Relaxed structures from a DFT study of the gas-phase ligand exchange ScH2Cl + AlH3 → ScH3 + AlH2Cl

They can include metastable forms and fragments. Learned potentials proposed many of the starting structures.

A free molecule (1 Cl, 2 H and 1 Sc atoms, singlet), relaxed in ωB97X-D3(BJ):
4
pbc="F F F"
Sc -0.088 -0.045 -0.039
Cl 1.849 0.768 0.869
H -0.125 -0.699 -1.723
H -1.636 -0.024 0.893

The reactants' complex (1 Al, 1 Cl, 5 H and 1 Sc atoms, singlet), relaxed in ωB97X-D3(BJ):
8
pbc="F F F"
Sc -0.318 -0.322 1.289
Cl 1.238 -1.11 2.747
H -0.224 -1.035 -0.546
H -1.977 -0.155 1.942
Al 0.257 0.37 -1.402
H 0.259 1.156 0.122
H -0.976 0.897 -2.239
H 1.741 0.198 -1.912
